According to HSE06, Zr2NbMo5 (No. 12) has a formation energy from the elements of 0.10 eV per atom. According to r2SCAN, Zr2AgIn (No. 47) has an electron-phonon coupling constant λ of 0.481 and an electron mean free path λ (300 K) of 4.777 nm. At the HSE06 level, Au2SnInSb (P3m1) (remark: doubtful: it relaxed to a cell whose proportions differ from the given one's by over 8%) shows an average volume per atom of 24.5 Å³/atom. According to r2SCAN, HfTiW (No. 74) has an average DOS within approximately ±0.2 eV of the Fermi level of 1.606 states/eV per atom, a ħω_p (directional average) of 3.403 eV and a product of resistivity and electron mean free path, averaged over directions of 10.51 10⁻¹⁶ Ω m². At the PBEsol level, Sr2Au3Ga (No. 25) shows an average volume per atom of 24.4 Å³/atom. According to r2SCAN, CdSc2SiN4 (No. 121) (at 10 gigapascals) has a frequency of the lowest Γ-point optical mode (negative values denote imaginary frequencies) of 146.4 1/cm. According to MACE-MPA-0 (machine-learned potential), ordered Sc2In0.5Al0.5 (No. 187) (remark: without LO-TO splitting) has a highest-frequency Γ mode without LO–TO splitting of 262 1/cm. At the LDA level, Ge2CSi5 (No. 82) shows a highest phonon frequency at q = 0 for the cell used in the calculation of 702.5 1/cm and a mixing energy relative to Ge3Si5 and C3Si5 in the I-42m structure of 50.73 meV per atom. At the r2SCAN level, NaHf2N3 (No. 164) ((0001) biaxial strain, ε = +1%) (remark: without LO-TO splitting) shows a highest-frequency Γ mode without LO–TO splitting of 640 1/cm. At the PBEsol level, Ta2CrIr (No. 123) (at 4 gigapascals) shows a theoretical bandgap of 0.00 eV. At the PBEsol level, V4SiC2P (No. 187) (remark: without LO-TO splitting) shows a highest-frequency Γ mode without LO–TO splitting of 678 1/cm. According to r2SCAN+D3(BJ), CdZn3GeO6 (No. 160) has a theoretical minimum direct energy gap of 0.292 eV. According to r2SCAN+SOC, Zn4BiTeSBr (No. 119) has an average volume per atom of 23.3 Å³/atom. According to r2SCAN+D4, MgCd2ZnS4 (No. 160) (remark: doubtful: it includes the strain energy of another functional's geometry) has a formation energy from the elements of -1.07 eV per atom. According to PBEsol, Mg2LaAs2 (No. 164) has an average volume per atom of 23.6 Å³/atom. According to PET-OMat-S (machine-learned potential), ordered Sn0.625Si0.375 (No. 215) has an average volume per atom of 30.0 Å³/atom. At the LDA level, Ta2TiN3 (No. 38) (remark: doubtful: it includes the strain energy of another functional's geometry) shows a formation energy from the elements of -1.88 eV per atom. At the LDA level, YCu2Ag2Zn2 (No. 44) shows an average DOS within approximately ±0.4 eV of the Fermi level of 0.408 states/eV per atom and a mixing energy relative to YCu4Zn2 and YAg4Zn2 in the I4/mmm structure of 24.48 meV per atom. At the CHGNet 0.3.0+D3(BJ) (machine-learned potential) level, ZnN6 (No. 14) shows a frequency of the lowest Γ-point optical mode (negative values denote imaginary frequencies) of 23.87 1/cm. At the HSE06 level, SrPd2SiAs (No. 107) shows a c33 of 162.7 GPa, a c44 of 55.25 GPa, a polycrystalline Poisson's ratio ν (Hill average) of 0.295, a longitudinal sound velocity vl (polycrystalline) of 4.803 km/s, a polycrystalline transverse sound velocity of 2.590 km/s and a Debye temperature (elastic) of 323.0 K. According to SCAN, L12 NbIr3 has an average DOS within approximately ±0.2 eV of the Fermi level of 0.281 states/eV per atom and an average vF of 7.076 10⁵ m/s. At the PBEsol level, Sn2AsS (No. 166) (-2.4% strain applied along the [11-20] axis) shows an average volume per atom of 23.2 Å³/atom. At the PBEsol level, Pb3SnSe3S (No. 8) shows a formation energy from the elements of -0.52 eV per atom. At the vdW-DF-cx level, ZrRh2Au (No. 123) (in the ZrRh2Cu lattice) shows a theoretical bandgap of 0.00 eV.